InGaZnO4 (R3m) with Si on 25% of the Ga sites (3.1×10²¹ cm⁻³), crystal with Ga and Zn in separate layers, periodic array of neutral dopants, at the undoped r2SCAN lattice, no spin-orbit coupling by LAK on r²SCAN geometries (remark: not checked against measurements) → cell volume times rms matrix element of the dopant potential between conduction states separated by 1.12 Å⁻¹ and lying 2.69 eV from the band edge 43 eV Å³